Calculated properties

## CoNiSi2P2 in R3m
DFT (LDA) results
average volume per atom: 12.6 A^3/atom

## Li-Ag-Zn-Pb compound Li$_{2}$Ag$_{4}$ZnPb in #166
DFT (PBE) results
D(E) averaged from about 0.2 eV below to about 0.2 eV above E$_{F}$: 0.276 states/eV per atom

## ordered Ge$_{0.75}$Si$_{0.25}$O$_{2}$ in #3, (001) in-plane biaxial strain of +1%, no out-of-plane cell relaxation
PBE0@PBE results
theoretical electronic band gap: 4.97 eV

## ordered InP$_{0.75}$As$_{0.25}$ in #25
HSE06@PBE results
theoretical smallest direct gap: 1.176 eV

## lutetium aluminum oxide (LuAlO$_{3}$) in #194
DFT (PBE) results
average volume per atom: 11.4 A^3/atom

## Au-Cu-Sn compound Au$_{2}$CuSn$_{3}$ in #164, uniaxially strained by +1.5% along [0001]
DFT (r2SCAN) results
average volume per atom: 21.6 A^3/atom

## GeBiGaSe$_{4}$ in #119, in the unit cell of GeBiSbSe$_{4}$
DFT (PBE) results
D(E) averaged from about 0.2 eV below to about 0.2 eV above E$_{F}$: 0.285 states/eV per atom

## CuSnO2 in P4mm, -3% uniaxial strain along [100]
PBE+D3(BJ) results
average volume per atom: 15.0 A^3/atom

## 4H-Au in P63/mmc, -0.75% uniaxial strain along [0001]
DFT (PBEsol) results
theoretical electronic band gap: 0.00 eV
experiment: unstrained Au (phase not stated): band gap 0 eV (a metal, no gap)

## ScNbMo2Fe2 in Imm2, -0.5% uniaxial strain along [010]
DFT (PBE) results
D(E) averaged from about 0.2 eV below to about 0.2 eV above E$_{F}$: 1.082 states/eV per atom
strain-induced change in total energy: 0.341 meV per atom
stress along the uniaxial loading direction (positive for tension): -1.035 GPa

## LaYAl2O6 in R32
WC results
electron effective mass: 1.28 mₑ

## Pb5C4Ge in R3m
DFT (PBEsol) results
formation energy from the elements: 1.30 eV/atom

## ordered In$_{0.5}$Al$_{0.5}$N in #33, uniaxially strained by -1% along [010]
DFT (PBE) results
electron effective mass: 0.18 mₑ

## palladium iridium germanide (PdIrGe) in #129
DFT (PBE) results
average volume per atom: 16.1 A^3/atom

## lithium magnesium manganese oxide (LiMg$_{14}$MnO$_{16}$) in #123
DFT (PBE) results
theoretical electronic band gap: 0.00 eV

## sodium lithium gallium selenide (NaLiGa$_{2}$Se$_{4}$) in #20, uniaxially strained by +0.5% along [010]
PET-OMAD-S (machine-learned potential) results
average volume per atom: 25.5 A^3/atom

## Cs4As3Cl3 in Cm, +2% biaxial strain in the (001) plane
DFT (r2SCAN) results
average volume per atom: 43.4 A^3/atom

## paraelectric NbLiO$_{3}$ in #167
DFT (r2SCAN) results
theoretical smallest direct gap: 3.113 eV
experiment: NbLiO3 (R3c): smallest direct gap 4.0 eV (single crystal, 298 K, direct transition)

## Hf$_{2}$SiGeO$_{8}$ in #82
HSE06@PBE results
theoretical smallest direct gap: 6.725 eV

## ordered Si$_{2.25}$Ge$_{0.75}$N$_{4}$ in #1, under biaxial strain of -0.5% in the (100) plane
DFT (r2SCAN) results
strain-induced change in total energy: 0.806 meV per atom
half-trace of the in-plane stress tensor (compression negative): -2.379 GPa

## iridium cobalt silicide (IrCo$_{2}$Si$_{6}$) in #71
PET-OMat-S (machine-learned potential) results
isotropic shear modulus μ (Hill approximation): 54.62 GPa
E$_{VRH}$: 148.7 GPa
isotropic Poisson ratio (VRH): 0.361
polycrystalline longitudinal sound velocity: 6.279 km/s
v$_{t}$ (polycrystal): 2.924 km/s
Debye temperature from elastic wave velocities: 408.5 K

## Mn3S4 in Fd-3m, +3.6% biaxial strain in the (111) plane, other dimensions held
DFT (PBE) results
D(E) averaged from about 0.4 eV below to about 0.4 eV above E$_{F}$: 0.562 states/eV per atom
degree of spin polarisation around E$_{F}$: 72.10 %
maximum atom-resolved spin moment: 3.904 μ_B

## CuBiSeO in #129
DFT (r2SCAN) results
lowest optical-branch frequency at the BZ center (negative for an imaginary mode): 42.45 cm⁻¹

## GaInNSb in #160, uniaxially strained by -1.6% along [0001]
DFT (r2SCAN) results
D(E) averaged from about 0.2 eV below to about 0.2 eV above E$_{F}$: 0.170 states/eV per atom

## Co3NiSi8 in I4/mmm, +1.5% biaxial strain in the (001) plane
DFT (PBEsol) results
unit-cell edge length a: 5.418 Å
lattice parameter c: 10.48 Å
density: 4.970 g/cm3
nearest-neighbor distance averaged over all atoms: 2.314 Å
minimum first-shell distance around Co: 2.311 Å
longest Co bond length in the first coordination shell: 2.315 Å

## barium iron titanium oxide (BaFe$_{2}$TiO$_{6}$) in #146
PET-OMat-S (machine-learned potential) results
stiffness matrix element C44: 36.74 GPa
isotropic Poisson ratio (VRH): 0.321
polycrystalline longitudinal sound velocity: 6.301 km/s
v$_{t}$ (polycrystal): 3.238 km/s
Debye temperature from elastic wave velocities: 467.4 K

## anti-Ruddlesden-Popper Sr4P2O in I4/mmm, +1.5% biaxial strain in the (001) plane
HSE06@PBE results
theoretical smallest direct gap: 2.145 eV

## zinc-blende ZnSe in F-43m, -2% uniaxial strain along [111]
GW (G0W0@PBE) results
theoretical electronic band gap: 2.30 eV
experiment: unstrained ZnSe (zincblende, F-43m): band gap 2.67 eV

## GaInPSb in #25
rSCAN results
remark: doubtful: it includes the strain energy of another functional's geometry
formation energy from the elements: -0.25 eV/atom

## AlGa$_{2}$NP$_{2}$ in #44
DFT (PBE) results
electron effective mass: 0.10 mₑ

## GaTlSSe in #160
DFT (PBE) results
stiffness matrix element C44: 22.20 GPa
isotropic Poisson ratio (VRH): 0.306
polycrystalline longitudinal sound velocity: 3.343 km/s
v$_{t}$ (polycrystal): 1.767 km/s
Debye temperature from elastic wave velocities: 203.4 K

## AgNaH$_{2}$O$_{2}$ in #18, uniaxially strained by +1% along [100]
DFT (PBEsol) results
longest Na bond length in the first coordination shell: 2.327 Å
average strain perpendicular to the loading direction: -0.340 %